DFT results

Ti3Co2Cu in No. 123; HSE06; density of states within about 0.2 eV of the Fermi energy: 0.738 states/eV per atom; elastic stiffness c11: 105.3 GPa; elastic stiffness c12: 309.3 GPa; elastic stiffness c13: 135.8 GPa; elastic stiffness c33: 237.6 GPa; elastic stiffness c44: 52.60 GPa
Rb2CdPbTe4 in No. 132; sX-LDA (remark: doubtful: it includes the strain energy of another functional's geometry); ΔE relative to the I-42m configuration: 52.35 meV atom⁻¹
Zr6RuRh in I4/mmm, -3.6% biaxial strain in the (001) plane; r²SCAN+rVV10; volume: 19.4 Å^3/atom
RuPb2 in No. 123; LDA; elastic stiffness c13: 37.94 GPa; elastic stiffness c33: 124.9 GPa; elastic stiffness c44: 5.19 GPa; Poisson's ratio from the Hill-averaged bulk and shear moduli: 0.392